initially bare Ge(100), with buckled dimers (p(2×2)), after adsorbing 6.3 N per nm², 1.28 nm² cell by r2SCAN+rVV10 (remark: a rebuilt layer, which a real surface needn't reach) → mean Bader charge (added N bonded to 3 Ge, with at least one of those over 0.6 Å above it) -1.56 e, mean N-Ge bond length (added N bonded to 3 Ge, with at least one of those over 0.6 Å above it) 1.881 Å
gas-phase ion-pair formation e⁻ + RuMeF2 → RuF2⁻ + CH3⁺ + e⁻ by r2SCAN-D4//ωB97X-D3(BJ) (remark: not checked against measurements) → thermochemical threshold energy at 0 K 10.33 eV
Ni(CH2CHCH2)Cp adsorbed on Si-terminated NiSi2(111) precovered with 5.2 I per nm², 1.15 nm² cell by rev-vdW-DF2 (remark: this method missed its lab check on clean surfaces; it binds differently on the clean surface) → change in adsorption energy from the clean surface (positive if weaker) 0.71 eV
the aqueous cleavage of the Si-O bond of Si(OSiH3)2(CH3)-OSiH3 (a cluster model of a low-k organosilicate) by H2SO4, 3 further explicit waters, etchant at 1 mol/L, its parts already together, associative path by ωB97M-V/SMD//B3LYP-D4 (remark: this method missed its lab check; the change with temperature is unreliable) → Gibbs energy barrier at 80 °C (largest rise from the reactants or any minimum reached first) 93.4 kJ/mol, log10 of the Eyring rate per bond in s⁻¹ (80 °C, 1 mol/L of preassociated etchant) -0.9, Gibbs energy barrier at 160 °C (largest rise from the reactants or any minimum reached first) 109.2 kJ/mol, log10 of the Eyring rate per bond in s⁻¹ (160 °C, 1 mol/L of preassociated etchant) -0.2
non-crystalline In-Zn oxide of metal composition In:Zn = 1:3, O atom (bonded to 2 In and 2 Zn; 3.47 Å from the defect) at an O vacancy holding one H (charge +1; as H on metal; the missing O was bonded to 1 In and 3 Zn; nearest metals Zn at 1.7 Å, In at 2.1 Å, Zn at 2.2 Å, Zn at 2.5 Å and Zn at 3.1 Å) by r2SCAN (remark: such values missed their lab check; a learned potential made the glass) → quadrupole coupling C_Q of ¹⁷O -1.97 MHz, field-gradient asymmetry η 0.59
capture of a free electron by vapor-phase Ir(CO)2(NO) with dissociation to Ir(CO)2⁻ + NO by B2GP-PLYP-D3(BJ)//ωB97X-D3(BJ) (remark: not checked against measurements) → thermochemical threshold energy at 0 K -0.09 eV
gaseous Si(NH2)(NMe2), name: amido(dimethylamido)silicon by r2SCAN-D4//ωB97X-D3(BJ) (remark: not checked against measurements) → vertical ionization energy 8.16 eV, adiabatic ionization energy 7.65 eV
wurtzite GaN in P63mc, O on N's site next to a vacancy of Ga, charge -1, spin 1/2, about C1 symmetry, nucleus: O with 3 Ga at 1.89 to 1.90 Å, part of the defect, 3.63 Å from the atom with the most spin by PBEsol on HSE06 geometries → isotropic ¹⁷O hyperfine coupling a 0.80 MHz, axial ¹⁷O hyperfine coupling b (A∥ = a + 2b) -0.23 MHz, quadrupole coupling eQVzz/h of ¹⁷O 5.95 MHz, net spin on the atom (in its Voronoi cell) 0.001 electrons
polar Pca2₁ phase of ZrO2 with 6.25 cat.% Ce, (111) film at +3% biaxial strain, one quasi-random Zr30Ce2O64 cell by HSE06 on r2SCAN+rVV10 geometries (remark: not checked against measurements) → calculated band gap (counting any defect levels) 3.90 eV
α-Al2O3 in R-3c, Si on Al's site next to a vacancy of Al, charge +1, spin 3/2, about C3 symmetry, nucleus: Al with 6 O at 1.85 to 1.96 Å, 4.0 Å from the atom with the most spin, mean of 3 alike by r2SCAN on HSE06 geometries (remark: the ground state is unsure; the isotropic part lacks core polarization) → isotropic ²⁷Al hyperfine coupling a 1.37 MHz, axial ²⁷Al hyperfine coupling b (A∥ = a + 2b) 0.70 MHz
reaction between H2SO4 and Ge(OH)3(OSiH3) in aqueous solution giving S(O)2(OH)(OGe(OH)3) and SiH3(OH), undissociated molecules at 1 mol/L in pure water, no explicit solvent by ωB97M-V/C-PCM//B3LYP-D4 (remark: checked against only a few measurements) → Gibbs energy of reaction at 25 °C 11.5 kJ/mol
aluminum impurity at the Σ5 (210)[001] symmetric tilt boundary in fcc copper, substituting for Cu, 3.5 solute atoms per nm² by r2SCAN + Landauer transport (remark: this method missed its lab check on pure metals' clean boundaries; may not be converged) → specific resistance added to the clean boundary's 0.021 fΩ m², specific resistance 0.162 fΩ m², mean electron reflection probability 15.8 %, Landauer conductance per area 0.9743 ×10¹⁵ S/m²
V_O containing one H in amorphous In_1Ga_3Zn_2O_x, 23 sampled sites that can trap electrons, Fermi level at the conduction band minimum by HSE06 (relaxed in HSE06) (remark: a learned potential made the glass; not checked against measurements) → share of sites whose stable charge is +1 87 %, share of sites whose stable charge is -1 13 %
bare amorphous InGaZnO4, surface Zn atom (bonded to 3 O, and to N of the adsorbate; 1.7 Å below the adsorbate-free surface's top heavy atom) beside intact adsorbed N2O, coverage 0.86 per nm² by r2SCAN ΔSCF on r2SCAN+rVV10 geometries (remark: its lab check passed, but had no case like this; one small patch, and a learned potential made the glass) → core-level Zn 2p3/2 binding-energy shift (relative to the substrate's own line) 0.69 eV, initial-state part of the Zn 2p3/2 shift (relative to the substrate's own line) 0.60 eV, final-state (screening) part of the Zn 2p3/2 shift (relative to the substrate's own line) 0.09 eV
Br2 on an initially clean (110) surface of RuAl, coverage 1.00 per nm², reacted: split into 2 × Br (on Ru), 1 Br-Br bond opened by rev-vdW-DF2 → shortest bond from adsorbate Br to surface Ru 2.57 Å
gas-phase dissociation Mo(EtCp)(CO)2 → Mo(CO)2 + EtCp by ωB97M-V//ωB97X-D3(BJ) (remark: not checked against measurements; a ground state's spin is unsure) → bond dissociation energy at 0 K 4.49 eV
bare Mo(110), C atom (bonded to 3 H and N; 5.1 Å above the adsorbate-free surface's top heavy atom; one of 4 alike) of intact adsorbed Sn(NMe2)4, coverage 0.89 per nm² by RPBE ΔSCF on r2SCAN+rVV10 geometries (remark: not checked against measurements; at best metastable, as a reacted form is lower; the hole is probably overscreened in this small cell; a charge-transfer final state, so the main line may lie higher) → core-level C 1s binding-energy shift (relative to C bonded to 3 H and N in gaseous Sn(NMe2)4, after adding the adsorbate-free surface's work function) -0.82 eV
dissociation of adsorbed SiBr2Cl into SiBr2* and Cl* on Si-terminated Mo3Si(110) by rev-vdW-DF2 → Cl-Si distance in the transition state (breaking bond) 3.07 Å, magnitude of the transition state's imaginary frequency (rigid slab) 89 cm-1, net Bader charge on the adsorbate in the transition state -0.64 e, zero-point correction to the forward barrier -0.01 eV
Br⁻ production by DEA to gas-phase YBr3 with YBr2 as the neutral fragment by PBE0-D3(BJ)//ωB97X-D3(BJ) (remark: not checked against measurements) → thermochemical threshold energy at 0 K 1.35 eV
a-SiO2 with an OH site density of 4.1 sites/nm², reaction [C7H17NO2Si]H* + MoO2Cl2 → [C7H17NO2Si]MoO2Cl* + HCl at a full inhibitor layer of (3-aminopropyl)triethoxysilane (bound by APTES + H* → SiC7H18NO2* + C2H6O; 1.4 per nm²), less one molecule per cell,, 1.45 nm² cell, gas at 10 Pa by transition-state theory on r2SCAN+rVV10 (remark: not checked against measurements; one patch of a glass that a learned potential made; the slab has a lower form; with estimated vibrations) → log10 of the rate constant of desorption of the gaseous product in s⁻¹ (400 °C) 13.1, log10 of the reaction probability per collision (400 °C) -5.0
intermediate in the gas-phase oxidative addition of H2 to RhCl(CO)2 to give RhH2Cl(CO)2, singlet, with both the old and the new bonds by PBE0-D3(BJ)//ωB97X-D3(BJ) (remark: not checked against measurements) → enthalpy at 298 K relative to the separated reactants -42.6 kJ/mol
Ca + Au system (two neutral atoms in free space), lowest electronic state found, relative to the separate atoms by scalar-relativistic CCSD(T) (remark: not checked against measurements) → interaction energy (1.1 Å apart) 102.2 eV, interaction energy (1.2 Å apart) 66.44 eV, interaction energy (1.3 Å apart) 43.43 eV, interaction energy (1.4 Å apart) 28.47 eV, interaction energy (1.5 Å apart) 18.61 eV, interaction energy (1.6 Å apart) 11.92 eV
MoF4⁺ formation from gas-phase MoF5 (e⁻ + MoF5 → MoF4⁺ + F + 2e⁻) by CCSD(T)//ωB97X-D3(BJ) (remark: not checked against measurements; some of this molecule's thresholds have a large triples correction) → thermochemical threshold energy at 0 K 13.54 eV
OH⁻ attack on a SiH(GeH3)F-GeH3 cluster representing SiGe with Si–Ge bond rupture in aqueous medium, 3 further explicit waters, etchant at 1 mol/L, associative path by r2SCAN-D4/SMD//B3LYP-D4 (remark: this method missed its lab check; rough, as its top isn't a saddle; ωB97M-V's barriers for Ge and SiGe are far above those from measured etch rates) → Gibbs energy barrier at 25 °C (largest rise from the reactants or any minimum reached first) 36.8 kJ/mol, log10 of the Eyring rate per bond in s⁻¹ (25 °C, 1 mol/L of etchant) 6.4